First-principles data

crystal & functional & remark & Eb at the lowest-energy site, relative to the free atom (positive = bound) [eV] & penetration transition-state energy vs. free atom [eV] \\
\hline
single Hf atom on a freestanding 1L graphene sheet with no defects & HSE06+rVV10 on r2SCAN+rVV10 geometries & the same calculation in r2SCAN+rVV10 missed its lab check & 1.62 & 5.22 \\